Calculated properties

crystal & symmetry & case & theory & remark & result \\
\hline
α-cristobalite SiO2(101) with 2.4 OSiMe3 and 2.4 OH per nm² & - & surface Si atom (bonded to O and 2 C, and to O of the adsorbate; 1.3 Å below the adsorbate-free surface's top heavy atom) beside reacted N2O (turned into CH3N2O (with CH3 from the slab, on Si)), coverage 0.61 per nm² & r2SCAN+rVV10 & one of several forms of this termination; other products may be lower & r(Si-O) 1.64 Å; r(Si-C) 1.85 Å; r(Si_surf–O_ads) 1.69 Å \\
adsorbate-free Cu(111) & - & Si atom (bonded to O and 3 C) of intact adsorbed SiMe3(OMe), coverage 1.14 per nm² & r2SCAN+rVV10 & - & r(Si-O) 1.69 Å; minimum bond distance r$_{min}$(Si–C) 1.86 Å; distance from Si to its farthest bonded C neighbor 1.87 Å; height above the topmost non-hydrogen atom of the adsorbate-free surface 3.6 Å \\
Si(100)-(2×1), with one OH and one H on each dimer, and every OH on the same side of the row & - & surface Si atom (bonded to O and 2 Si, and to F of the adsorbate; 1.5 Å below the adsorbate-free surface's top heavy atom) beside reacted hexafluorobutadiene (split into C4F5 (on Si) and F (on Si)), coverage 0.85 per nm² & r2SCAN+rVV10 & other products may be lower & r(Si-O) 1.64 Å; shortest Si-Si bond distance 2.33 Å; d$_{max}$(Si–Si) 2.35 Å; r(Si_surf–F_ads) 1.61 Å \\
gaseous ethoxytrimethylsilane (SiMe3(OEt)) & - & Si atom (bonded to O and 3 C), isolated molecule & r2SCAN+rVV10 & - & r(Si-O) 1.65 Å; minimum bond distance r$_{min}$(Si–C) 1.86 Å; distance from Si to its farthest bonded C neighbor 1.87 Å \\
monoclinic HfO$_{2}$ & P2$_{1}$/c, no. 14 & Si$_\text{Hf}$–Cu$_\text{i}$ complex, charge +1, C1 symmetry & r2SCAN & the structure may be metastable in r2SCAN & minimum Si-O bond distance at the defect site 1.666 Å; total magnetic moment (spin contribution) 0 Bohr magnetons \\
clean (100)-oriented TiN surface & - & Si atom (bonded to O and 3 C) of intact adsorbed SiMe3(OMe), coverage 0.86 per nm² & r2SCAN+rVV10 & - & r(Si-O) 1.69 Å; minimum bond distance r$_{min}$(Si–C) 1.86 Å; distance from Si to its farthest bonded C neighbor 1.87 Å; height above the topmost non-hydrogen atom of the adsorbate-free surface 3.3 Å \\
4H-SiC(0001), with one OH on each top Si atom & - & surface Si atom (bonded to O and 2 C, and to F of the adsorbate; 1.4 Å below the adsorbate-free surface's top heavy atom) beside reacted F2 (split into F (on Si) and HF (with H from the slab, with no bond to the surface)), coverage 1.02 per nm² & r2SCAN+rVV10 & an idealized termination; other products may be lower & r(Si-O) 1.60 Å; minimum bond distance r$_{min}$(Si–C) 1.83 Å; distance from Si to its farthest bonded C neighbor 1.84 Å; r(Si_surf–F_ads) 1.60 Å \\
Si$_{0.5}$Ge$_{0.5}$(100) with Si–OH and Ge–H on every dimer, alternating sides along the dimer row & - & surface Si atom (bonded to O and 3 Ge; 1.5 Å below the surface's top heavy atom) & r2SCAN+rVV10 & one random arrangement of the alloy & r(Si-O) 1.66 Å; minimum bond distance r$_{min}$(Si–Ge) 2.39 Å; distance from Si to its farthest bonded Ge neighbor 2.46 Å \\